Simulation summary

## SrCu2GeS4 (space group P3221)
Boltzmann equation in r²SCAN results
off-diagonal fraction κOD/κL at 300 K (BTE, r2SCAN): 12.00 %
highest-to-lowest directional ratio of lattice thermal conductivity κl at 300 K obtained by solving the BTE with r2SCAN force constants: 1.07
lowest principal lattice thermal conductivity at 300 K from the phonon Boltzmann equation with r2SCAN force constants: 1.66 W m-1 K-1
mean relative phonon linewidth at 300 K (BTE, r2SCAN): 4.30 %
orientationally averaged κ_lat at 300 K from r2SCAN: 1.73 W m-1 K-1

## orthorhombic PbGa2O4 (lead gallium oxide) (space group #40)
DD-RSH-CAM with spin-orbit coupling results
computed lowest direct band-to-band transition energy minus band gap in DD-RSH-CAM: 0.06 eV

## CuNi3O6 (space group R3)
r2SCAN results
luminous transmittance in daylight (10 nm film): 27 %
Q_LSP (−ε′/ε″) at 633 nm: 0.00
reflectance (633 nm): 44 %
633 nm reflectivity contrast between light polarizations: 8 points
mean imaginary relative permittivity ε″ due to interband transitions in the 800–2500 nm range: 20.4
average C_abs/V of a small sphere in water (λ = 700–1350 nm): 7.2 μm² per μm³

## orthorhombic Y3Ni2Ga7 intermetallic (space group #65)
r2SCAN results
net magnetic moment μ: 0.0 μB per atom

## cubic Sc3Al5O12 (scandium aluminum oxide) (space group #230)
HSE06+D3 results
computed smallest direct band-gap energy Eg,dir: 5.97 eV
density ρ: 3.96 g cm⁻³
decomposition energy (negative if stable): 39 meV per atom

## tetragonal BaPd2Sb2 (barium palladium antimonide) (space group #129), (113)-oriented surface
r2SCAN results
E_surf: 0.7 J m⁻²

## rutile ZnF2
Boltzmann equation in r²SCAN results
r2SCAN coherence fraction κC/(κP + κC) at 300 K: 4.96 %
highest-to-lowest directional ratio of lattice thermal conductivity κl at 300 K obtained by solving the BTE with r2SCAN force constants: 1.32
lowest principal lattice thermal conductivity at 300 K from the phonon Boltzmann equation with r2SCAN force constants: 6.97 W m-1 K-1
r2SCAN average phonon linewidth-to-frequency ratio at 300 K: 3.2 %
average κL at 300 K (BTE, r2SCAN): 7.73 W m-1 K-1

## rhombohedral Ni9 Sb2 Si1 (space group #166)
r2SCAN results
net magnetic moment μ: 0.0 μB per atom

## hexagonal B1 Ba3 O3 P1 (space group #194)
r²SCAN+rVV10 results
density ρ: 4.73 g cm⁻³
decomposition energy (negative if stable): -35 meV per atom
cohesion energy: 5.68 eV per atom

## orthorhombic Sc2Co2Al intermetallic (space group #71)
r2SCAN results
net magnetic moment μ: 0.0 μB per atom

## LiMg3Hg (space group Cmcm)
Ziman's formula (on r²SCAN's electron-phonon coupling, with PBEsol's spin-orbit correction) results
d ln ρe-ph/dT at T = 300 K (r2SCAN, SOC-corrected where applicable): 0.373 % per K

## tetragonal CuHg2AlS4 (copper mercury aluminum sulfide) (space group #82)
r2SCAN results
V/N: 22 Å^3/atom